crystal; case; theory; remark; result
a-InGaO (In:Ga = 3:1); "O atom (bonded to 2 In and 1 Ga; 2.87 Å from the defect) at an O vacancy holding two H (charge +2; as one H on metal and a hydroxyl; the missing O was bonded to 3 In and 1 Ga; nearest metals Ga at 2.0 Å, In at 2.1 Å, In at 2.2 Å, In at 2.4 Å and In at 3.6 Å)"; LAK on r²SCAN geometries; "such values missed their lab check; a learned potential made the glass"; NQCC C_Q for ¹⁷O 5.87 MHz
a-InGaO (In:Ga = 2:1); "O atom (neighbours Ga at 2.03 Å (which has 5 O), Ga at 2.04 Å (5 O), In at 2.18 Å (5 O), In at 2.37 Å (6 O); 2.42 Å from the defect) at interstitial H (charge -1; as H on metal; nearest metals Ga at 1.7 Å, In at 2.2 Å, In at 2.8 Å, Ga at 2.9 Å and Ga at 3.1 Å)"; r2SCAN meta-GGA; "such values missed their lab check; a learned potential made the glass; the structure isn't a minimum in HSE06; usually not the lowest form at this charge"; "NQCC C_Q for ¹⁷O -2.49 MHz; η_Q 0.56"
amorphous indium gallium zinc oxide with an atomic ratio of In:Ga:Zn = 2:1:2; "O atom (bonded to 1 Ga and 3 Zn; 3.44 Å from the defect) at interstitial H (charge -1; as a hydroxyl; nearest metals Zn at 2.4 Å, Zn at 2.5 Å, In at 2.7 Å, In at 2.9 Å and In at 3.0 Å)"; HSE06 on r²SCAN geometries; "such values missed their lab check; a learned potential made the glass; it may ionize in a larger cell; metals trap two of the electrons, and in HSE06 such forms are almost never as stable as charge +1; includes a lasting rearrangement of the glass; the sign means little, as η is near 1"; NQCC C_Q for ¹⁷O 2.98 MHz
a-InZnO (In:Zn = 1:2); "O atom (bonded to 2 In and 2 Zn; 3.30 Å from the defect) at an O vacancy (charge +2; the missing O was bonded to 1 In and 3 Zn; nearest metals Zn at 2.0 Å, Zn at 2.1 Å, Zn at 2.5 Å, In at 2.8 Å and In at 2.9 Å)"; LAK on r²SCAN geometries; "such values missed their lab check; a learned potential made the glass; includes a lasting rearrangement of the glass"; NQCC C_Q for ¹⁷O -3.81 MHz
amorphous In-Ga-Zn oxide (In:Ga:Zn = 3:1:1); "O atom (bonded to 2 In and 1 Ga; 3.46 Å from the defect) at interstitial H (charge +1; as a hydroxyl; nearest metals In at 2.6 Å, Ga at 2.7 Å, In at 2.7 Å, In at 2.8 Å and In at 2.8 Å)"; LAK on r²SCAN geometries; "such values missed their lab check; a learned potential made the glass"; NQCC C_Q for ¹⁷O 4.78 MHz
amorphous indium gallium zinc oxide with an atomic ratio of In:Ga:Zn = 2:3:1; "O atom (bonded to 2 Ga; 3.94 Å from the defect) at interstitial H (charge -1; as a hydroxyl; nearest metals Ga at 2.3 Å, Zn at 2.5 Å, Zn at 2.8 Å, Ga at 2.9 Å and In at 2.9 Å)"; LAK on r²SCAN geometries; "such values missed their lab check; a learned potential made the glass; it may ionize in a larger cell; metals trap two of the electrons, and in HSE06 such forms are almost never as stable as charge +1"; NQCC C_Q for ¹⁷O 4.99 MHz
amorphous In-Ga oxide (In:Ga = 1:2); "O atom (bonded to 1 In and 3 Ga; 2.62 Å from the defect) at interstitial H (charge +1; as a hydroxyl; nearest metals Ga at 2.3 Å, In at 2.4 Å, In at 2.6 Å, Ga at 2.7 Å and In at 2.9 Å)"; HSE06 on r²SCAN geometries; "such values missed their lab check; a learned potential made the glass"; NQCC C_Q for ¹⁷O 2.08 MHz
amorphous Ga-Zn oxide (Ga:Zn = 5:1); "O atom (bonded to 3 Ga; 3.70 Å from the defect) at interstitial H (charge +1; as a hydroxyl; nearest metals Ga at 2.4 Å, Ga at 2.5 Å, Ga at 2.5 Å, Zn at 3.0 Å and Ga at 3.1 Å)"; r2SCAN meta-GGA; "such values missed their lab check; a learned potential made the glass"; "NQCC C_Q for ¹⁷O 6.01 MHz; η_Q 0.38"